Computed values

compound; space group; functional; average volume per atom [Å³ per atom]
Mo2 S8 Sn1 Ta1; P-6m2; DFT (LDA); 18.2
Ag2 Ge1 Mg1 Te4; Ama2; DFT-PBEsol; 31.1